- In$_3$Se$_4$ (R$\bar{3}$m, rhombohedral): optB86b-vdW density of states within about 0.4 eV of the Fermi level 0.186 states/eV per atom
- Co (Fm$\bar{3}$m, cubic), Hf$_{Co}$, 6.25% Hf: DFT (PBEsol) density of states within about 0.4 eV of the Fermi level 1.095 states/eV per atom, spin polarisation near the Fermi level -50.62 %, net spin moment of the cell 22.07 μB, largest spin moment on one atom 1.703 μB
- Ni$_3$Pt (Cmmm, orthorhombic), Ga$_{Pt}$, 1 in 8: DFT (r2SCAN) density of states within about 0.4 eV of the Fermi level 1.033 states/eV per atom, spin polarisation near the Fermi level -68.71 %, net spin moment of the cell 20.29 μB, largest spin moment on one atom 0.878 μB
- Ga$_2$Pd$_4$YCa (P$\bar{6}$m2, hexagonal): DFT (r2SCAN) density of states within about 0.4 eV of the Fermi level 0.457 states/eV per atom